DFT results

AM05 gives Ti<sub>2</sub>VWMn<sub>4</sub> (R-3m, no. 166) a mean density of states in a window of roughly ±0.2 eV centred on E<sub>F</sub> of 0.645 states/eV per atom and a maximum local spin moment of 0.001 μ_B.